PBEsol predicts that a neutral Ir vacancy in W2IrCo (space group P4/mmm) (32-atom cell, from the pure elements) has a ΔE$_f$ of 4.01 eV.
SevenNet-l3i5 (machine-learned potential) predicts that a neutral magnesium monovacancy (VMg) in MgSc$_2$HfN$_4$ (space group P2/m) (supercell size: 32 atoms, reference: pure elements) has a ΔE$_f$ of 4.72 eV.
optB88-vdW predicts that a neutral indium antisite on the antimony site (InSb) (site 3 of 3) in In$_2$Ga$_2$PSb$_3$ (space group P3m1) (supercell size: 32 atoms, reference: pure elements) (remark: doubtful: it includes the strain energy of another functional's geometry) has a ΔE$_f$ of 0.92 eV.
LDA gives a neutral bismuth monovacancy (VBi) in Pd$_3$Bi$_2$S$_2$ (space group I2$_1$3) (supercell size: 28 atoms, reference: pure elements) (remark: doubtful: it includes the strain energy of another functional's geometry) a ΔE$_f$ of 1.79 eV.
optB88-vdW gives a neutral Sb vacancy in Al3PAsSb (space group C2221) (24-atom cell, from the pure elements) (remark: doubtful: it includes the strain energy of another functional's geometry) a ΔE$_f$ of 2.90 eV.
PET-OMat-S (machine-learned potential) gives a neutral indium antisite on the palladium site (InPd) (site 4 of 5) in Pd$_{14}$InSb (space group P4/mmm) (supercell size: 32 atoms, reference: pure elements) a ΔE$_f$ of -1.89 eV.
r2SCAN+rVV10 predicts that a neutral nickel antisite on the silicon site (NiSi) (9-fold site) in HfNi$_6$Si$_4$ (space group P-6m2) (supercell size: 33 atoms, reference: pure elements) (remark: doubtful: it includes the strain energy of another functional's geometry) has a ΔE$_f$ of 3.08 eV.
r2SCAN+rVV10 gives a neutral sulfur monovacancy (VS) (next to 1 Al, 2 Cr and 1 Zn) in ZnCrAlS$_4$ (space group Imma) (supercell size: 28 atoms, reference: pure elements) a ΔE$_f$ of 4.08 eV.